{"formula": "the gas-phase dissociation Ge(CF3)⁻ → Ge + CF3⁻", "xc": "ωB97M-V//ωB97X-D3(BJ)", "remark": "not checked against measurements; an atom's spin-orbit lowering may be too small", "dissociation energy at 0 K [eV]": 2.48}
{"formula": "bare Pt(111)", "case": "reaction BuPO3H2 → O2P(OH)Bu* + H* (by O-H scission; BuPO3H2 = butylphosphonic acid), 1.07 nm² cell", "xc": "r2SCAN+rVV10", "remark": "not checked against measurements; its electronic state is in doubt", "reaction energy (from the separated reactants to the adsorbed products) [eV]": -1.57}
{"formula": "Si-I", "case": "S on a lattice site, charge +1, spin 1/2, about C3v symmetry, nucleus: Si with 4 Si at 2.36 to 2.37 Å, 8.06 Å from the atom with the most spin, mean of 3 alike", "xc": "r2SCAN on HSE06 geometries", "net spin on the atom (in its Voronoi cell) [electrons]": 0.005}
{"formula": "the gas-phase ion-pair formation e⁻ + CClBr2I → CClBrI⁺ + Br⁻ + e⁻", "xc": "PBE0-D3(BJ)//ωB97X-D3(BJ)", "remark": "not checked against measurements", "thermochemical threshold energy at 0 K [eV]": 6.63}
{"formula": "oxidative attack of aqueous H2O2, together with NH3, on the Ge–Si bond of the SiGe model cluster Ge(SiH3)(OH)2-SiH3", "case": "3 additional explicit water molecules, 1 M preassociated etchant, stepwise oxidation", "xc": "ωB97M-V/SMD//B3LYP-D4", "remark": "this method missed its lab check", "electronic energy of the product complex relative to the separated reactants [kJ/mol]": -498.5}
{"formula": "titanium silicide (TiSi)", "sg": "#62", "case": "0.2 at.% Si-rich", "xc": "r2SCAN + dilute-defect thermodynamics", "remark": "this method missed its lab check on diffusion in compounds; a lower path may exist", "effective activation energy at 300 °C of diffusion by the Si antisite-vacancy pair, formation plus migration (along a) [eV]": 3.51}
{"formula": "BaF2(111)", "case": "top Ba atom (originally bonded to 7 F) carrying 1 acac (the surface has 1 F fewer), 1.48 nm² cell", "xc": "r2SCAN+rVV10", "Bader charge of the Ba atom [e]": 1.70, "total Bader charge of the ligands [e]": -0.86, "outward displacement of the Ba atom [Å]": -0.07, "length of the Ba atom's shortest bond to the surface [Å]": 2.60, "number of the Ba atom's remaining bonds to the surface": 6}
{"formula": "phosphorus-doped germanium (Fd-3m) with a substitutional dopant concentration of 3.4×10²⁰ cm⁻³ (0.781 at.%)", "case": "neutral dopants in a periodic supercell, undoped r2SCAN lattice parameters, without SOC, CBM taken at L", "xc": "DFT-r2SCAN", "remark": "the same calculation in HSE06 missed its lab check; the band edge that is followed isn't the host's outermost in this method", "theoretical change in the band gap on doping (between the host-like band edges) [eV]": -0.026}
{"formula": "cyclic CH(SiCl)CHCHCHCH adsorbed on Si-terminated NbSi2(10-12)", "xc": "rev-vdW-DF2", "net Bader charge on the adsorbate [e]": -1.34, "work function change on adsorption (one adsorbate per 1.53 nm²) [eV]": -0.27, "highest harmonic wavenumber of the adsorbate [cm-1]": 3104}
{"formula": "β-Ga2O3", "case": "oxygen divacancy, 3-fold Ga-coordinated O site (mean distance 1.91 Å) and 4-fold Ga-coordinated O site (mean distance 2.01 Å), total magnetic moment 1 μB for q = +3 and 0 μB for q = +2, metastable configuration for q = +2", "xc": "DD-r2SCAN", "remark": "one charge is never the lowest (negative U); the pair isn't bound at some charges; the host also self-traps holes; such values missed their lab check", "emission width at 0 K (hole capture at charge +2) [eV]": 0.47}
{"formula": "reactant complex of the gas-phase abstraction Ir(EtCp)(chd) + CH3 → Ir(cyclo[CH2CHCHCHCHCH])(EtCp) + CH4", "case": "doublet; chd: 1,3-cyclohexadiene", "xc": "ωB97M-V//ωB97X-D3(BJ)", "remark": "not checked against measurements", "enthalpy at 298 K relative to the separated reactants [kJ/mol]": -2.1}
{"formula": "amorphous SiO2 with 4.1×10¹⁴ OH/cm²", "case": "MoO2Cl2 adsorbed on a full inhibitor layer of CF3COOH (bound by CF3COOH + OH* → C2O2F3* + H2O; 3.4 per nm²), less one molecule per cell,, lateral cell area: 1.45 nm²", "xc": "transition-state theory on ωB97M-V//r2SCAN+rVV10", "remark": "not checked against measurements; one patch of a glass that a learned potential made; the slab has a lower form; with estimated vibrations", "Arrhenius activation energy of molecular desorption (400 °C) [eV]": 0.61, "log10 of the rate constant of molecular desorption in s⁻¹ (250 °C)": 10.5, "log10 of the rate constant of molecular desorption in s⁻¹ (400 °C)": 11.8, "log10 of the rate constant of molecular desorption in s⁻¹ (550 °C)": 12.7}